Calculated properties

Within SevenNet-0+D3(BJ) (machine-learned potential), InAl2As3 in #44 is found to have an elastic Debye temperature of 270.6 K.
Sr2Cu2SnGe3 in #38 was studied in DFT (PBEsol), where its elastic Debye temperature equals 282.4 K.
Within r2SCAN meta-GGA, Sr2CN2H2 in P-3m1 is found to have an elastic Debye temperature of 260.2 K.
TiNbRh6Tl4 in #65 was studied in DFT (PBEsol), where its elastic Debye temperature equals 202.9 K.